Relaxed structures from a DFT study of the reaction Ni(CH2CHCH2)2* → Ni(CH2CHCH2)(CH2CCH2)* + H* on Ni-terminated δ-Ni2Si(100) (axes b < a < c) precovered with 2.9 CH2CHCH2 per nm²

They can include metastable forms and reference structures, such as a clean host or a free molecule. Learned potentials proposed many of the starting structures, and made any amorphous part.

A slab (C9H15Ni48Si24), relaxed in rev-vdW-DF2 with the first 32 atoms held:
96
Lattice="10.2355 0 0 -0.551 10.2207 0 0 0 25" pbc="T T F"
Ni 0.311 1.679 6
Ni 7.85 4.234 6
Ni 5.154 6.789 6
Ni 2.457 9.344 6
Ni 4.737 0.949 6.646
Ni 2.041 3.504 6.646
Ni 9.58 6.059 6.646
Ni 6.883 8.614 6.646
Si 9.008 0.055 6.872
Si 6.311 2.61 6.872
Si 3.615 5.165 6.872
Si 0.918 7.72 6.872
Si 2.542 1.332 7.232
Si -0.155 3.887 7.232
Si 7.384 6.443 7.232
Si 4.687 8.998 7.232
Ni 8.507 2.226 7.459
Ni 5.81 4.782 7.459
Ni 3.114 7.337 7.459
Ni 0.417 9.892 7.459
Ni 6.777 0.401 8.104
Ni 4.081 2.956 8.104
Ni 1.384 5.511 8.104
Ni 8.923 8.067 8.104
Ni 0.762 2.154 8.508
Ni 8.3 4.709 8.508
Ni 5.604 7.264 8.508
Ni 2.907 9.819 8.508
Ni 9.268 0.329 9.154
Ni 6.571 2.884 9.154
Ni 3.874 5.439 9.154
Ni 1.178 7.994 9.154
Si 2.302 3.775 9.341
Si 9.843 6.32 9.329
Si 7.12 8.893 9.343
Si 4.994 1.213 9.362
Si 0.648 10.152 9.739
Si 8.746 2.485 9.764
Si 6.049 5.024 9.79
Si 3.346 7.58 9.792
Ni 2.783 1.585 9.92
Ni 7.639 6.712 9.906
Ni 0.094 4.136 9.96
Ni 4.897 9.231 9.992
Ni 7.155 0.833 10.489
Ni 4.509 3.389 10.532
Ni 1.847 5.936 10.596
Ni 9.362 8.548 10.609
Ni 7.915 4.326 11.04
Ni 5.24 6.844 11.02
Ni 2.419 9.417 11.018
Ni 0.368 1.671 11.053
Ni 4.721 0.917 11.613
Ni 1.998 3.494 11.578
Ni 9.593 6.033 11.57
Ni 6.892 8.589 11.593
Si 0.891 7.685 11.993
Si 8.989 0.029 12.061
Ni 8.441 2.211 12.087
Si 2.531 1.334 12.249
Ni 5.802 4.779 12.229
Si 3.568 5.095 12.199
Si 7.412 6.439 12.248
Ni 3.133 7.344 12.21
Si 6.226 2.572 12.327
Si -0.178 3.842 12.359
Si 4.732 9.022 12.389
Ni 0.409 9.869 12.522
Ni 6.836 0.424 12.84
Ni 4.041 2.942 12.891
Ni 1.403 5.581 12.983
Ni 8.932 8.05 13.007
H 3.081 7.617 14.004
C 3.919 8.389 14.089
C 10.019 3.7 14.324
H 3.413 9.297 14.455
C 0.189 9.874 14.537
H 0.398 2.828 14.593
H 8.993 3.578 14.697
C 0.403 4.997 14.726
H 0.061 0.485 14.768
H 5.397 6.911 14.768
C -0.329 8.55 14.83
H -0.297 5.809 14.935
H 1.212 10.051 14.891
C 1.757 5.184 14.991
H 0.426 7.778 15.012
C 4.917 7.858 15.05
C 8.554 8.211 15
H 2.427 4.324 15.073
H 7.798 8.992 15.117
H 8.293 7.245 15.439
H 2.103 6.099 15.479
C 5.249 8.458 16.2
H 4.788 9.401 16.506
H 5.991 8.027 16.874
